Calculated properties

Calculations on a neutral Bi vacancy in Sc2Zr2BiAs (I4mm) (30-atom cell, from the pure elements) with r2SCAN meta-GGA yield a defect formation energy of 3.7 eV. With SG4, we obtain for a neutral vacant Se site (Vac_Se) (next to 3 Cd and 1 Hg) in HgCdSSe (Cm) (relative to the pure elements, supercell of 32 atoms) (remark: doubtful: it includes the strain energy of another functional's geometry) a defect formation energy of 1.9 eV. With HSE06 hybrid DFT, we obtain for a neutral vacant Mg site (Vac_Mg) in Ag2Au5Mg (C2/m) (relative to the pure elements, supercell of 32 atoms) (remark: doubtful: it includes the strain energy of another functional's geometry) a defect formation energy of 2.0 eV. With DFT (PBEsol), we obtain for a neutral vacant Ga site (Vac_Ga) (site 2 of 6) in Ga6NP5 (P3m1) (relative to the pure elements, supercell of 48 atoms) (remark: doubtful) a defect formation energy of 3.8 eV. Calculations on a neutral vacant Se site (Vac_Se) (site 8 of 8) in WTa3Se8 (Cm) (relative to the pure elements, supercell of 36 atoms) with optB88-vdW (remark: doubtful: it includes the strain energy of another functional's geometry) yield a defect formation energy of 2.4 eV. With HSE06 hybrid DFT, we obtain for a neutral vacant Al site (Vac_Al) (site 1 of 3) in Al5NiRu5Nb (I-4m2) (relative to the pure elements, supercell of 24 atoms) (remark: doubtful: it includes the strain energy of another functional's geometry) a defect formation energy of 5.8 eV. Calculations on a neutral Cd interstitial (Cd_i) in ZnCd3S3Se (Amm2) (relative to the pure elements, supercell of 32 atoms) with PET-OMAD-S+D3(BJ) (machine-learned potential) yield a defect formation energy of 2.2 eV. Calculations on a neutral vacant P site (Vac_P) (site 3 of 4) in NbTa3P4 (Pmm2) (relative to the pure elements, supercell of 32 atoms) with DFT (PBEsol) yield a defect formation energy of 4.6 eV. Calculations on a neutral vacant Ge site (Vac_Ge) (4-fold site) in InMg4Sr2Ge3 (P-4m2) (relative to the pure elements, supercell of 30 atoms) with r2SCAN+D3(BJ) yield a defect formation energy of 1.4 eV. Calculations on a neutral O interstitial in CdZn7S7Se (P3m1) (48-atom cell, from the pure elements) with mBEEF (remark: doubtful: it includes the strain energy of another functional's geometry) yield a defect formation energy of -0.2 eV. Calculations on a neutral interstitial H atom (H_i) in ZnCd3S4 (Cc) (relative to the pure elements, supercell of 32 atoms) with r2SCAN meta-GGA yield a defect formation energy of 2.3 eV. With HSE06 hybrid DFT, we obtain for a neutral vacant C site (Vac_C) in Nb3ZrCN3 (P3m1) (relative to the pure elements, supercell of 32 atoms) (remark: doubtful: it includes the strain energy of another functional's geometry) a defect formation energy of 1.5 eV. With r2SCAN+rVV10, we obtain for neutral Pd on the Fe site (Pd_Fe) in Pd4FeTi (Cmmm) (relative to the pure elements, supercell of 36 atoms) (remark: doubtful: it includes the strain energy of another functional's geometry) a defect formation energy of -0.6 eV. Calculations on a neutral vacant In site (Vac_In) (site 3 of 7) in GaIn7Se4S4 (P1) (relative to the pure elements, supercell of 32 atoms) with OFR2 (remark: doubtful: it includes the strain energy of another functional's geometry) yield a defect formation energy of 2.7 eV. Calculations on a neutral vacant Te site (Vac_Te) (next to 2 Bi and 4 In) in BiIn3Te4 (I4/mmm) (relative to the pure elements, supercell of 32 atoms) with r2SCAN+SOC (remark: doubtful: it includes the strain energy of another functional's geometry) yield a defect formation energy of 1.4 eV. With SevenNet-l3i5 (machine-learned potential), we obtain for a neutral vacant O site (Vac_O) (site 3 of 3) in Al4CaSrO8 (Imm2) (relative to the pure elements, supercell of 42 atoms) a defect formation energy of 6.5 eV. With r2SCAN meta-GGA, we obtain for neutral In on the Rh site (In_Rh) in In3AuRh2Y3 (P31m) (relative to the pure elements, supercell of 27 atoms) a defect formation energy of 0.6 eV. Calculations on neutral Cu on the Al site (Cu_Al) (site 1 of 7) in Al7CuPt4 (R3m) (relative to the pure elements, supercell of 48 atoms) with SevenNet-0 (machine-learned potential) yield a defect formation energy of 1.6 eV. Calculations on a neutral N interstitial in Sr3CaAl8 (P3m1) (36-atom cell, from the pure elements) with r2SCAN meta-GGA yield a defect formation energy of -0.9 eV. Calculations on a neutral vacant S site (Vac_S) (site 2 of 6) in Zn7S6Se (R3m) (relative to the pure elements, supercell of 42 atoms) with r2SCAN+D3(BJ)-ATM yield a defect formation energy of 4.3 eV. Calculations on a neutral vacant Te site (Vac_Te) (site 1 of 3) in SnGeSeTe (P3m1) (relative to the pure elements, supercell of 48 atoms) with TPSS (remark: doubtful: it includes the strain energy of another functional's geometry) yield a defect formation energy of 2.0 eV. With r2SCAN meta-GGA, we obtain for a neutral vacant O site (Vac_O) (3-fold site) in ZrCs2O3 (Cmcm) (relative to the pure elements, supercell of 36 atoms) a defect formation energy of 6.0 eV. With r2SCAN+rVV10, we obtain for a neutral vacant Ta site (Vac_Ta) in MoNbTa2Se8 (Imm2) (relative to the pure elements, supercell of 24 atoms) a defect formation energy of 4.2 eV. With optPBE-vdW, we obtain for a neutral interstitial Cu atom (Cu_i) in MnScF5 (C2/c) (relative to the pure elements, supercell of 28 atoms) (remark: doubtful: it includes the strain energy of another functional's geometry) a defect formation energy of 2.7 eV. With MACE-MPA-0 (machine-learned potential), we obtain for a neutral Zn vacancy (site 4 of 6) in MgZn6O7 (Cm) (28-atom cell, from the pure elements) a defect formation energy of 4.7 eV. Calculations on a neutral vacant N site (Vac_N) in Mg2Ca6N (Fm-3m) (relative to the pure elements, supercell of 36 atoms) with HSE06 hybrid DFT (remark: doubtful: it includes the strain energy of another functional's geometry) yield a defect formation energy of 2.6 eV. With DFT (PBEsol), we obtain for a neutral vacant Cs site (Vac_Cs) in Zn3Cs2S4 (Ibam) (relative to the pure elements, supercell of 36 atoms) a defect formation energy of 3.4 eV. With PET-OMAD-S (machine-learned potential), we obtain for a neutral Cs vacancy (16-fold site) in CsIn3 (F222) (24-atom cell, In-rich) a defect formation energy of 0.5 eV. With r2SCAN meta-GGA, we obtain for a neutral interstitial H atom (H_i) in Zn5MgO6 (P-4m2) (relative to the pure elements, supercell of 48 atoms) a defect formation energy of 1.5 eV. Calculations on neutral Pt on the Ca site (Pt_Ca) in Pt2YCa (P4/mmm) (relative to the pure elements, supercell of 32 atoms) with PET-MAD-S 1.6 (machine-learned potential) yield a defect formation energy of 1.6 eV. With PET-OMat-S (machine-learned potential), we obtain for a neutral vacant Si site (Vac_Si) in SiGe (P3m1) (Si-rich environment, 36 atoms per supercell) a defect formation energy of 2.8 eV. With PET-MAD-S 1.6 (machine-learned potential), we obtain for a neutral Al-on-Ga antisite in CoGa4Al (I4/mcm) (24-atom cell, from the pure elements) a defect formation energy of -0.2 eV.